At the B3LYP-D4/C-PCM with no outer waters level, the aqueous [Ge(C6H5O3)(OH)4]⁻ ion (octahedral, singlet, ligand bound by 1 carbonyl O and 1 phenolic O; ligand, in any protonation state: maltolate) shows a r(Ge–O_phenolic) of 1.993 Å, a bond length from Ge to the ligand's carbonyl O of 2.136 Å, a d_min(Ge–OH) of 1.855 Å and a maximum Ge–OH bond distance of 1.886 Å.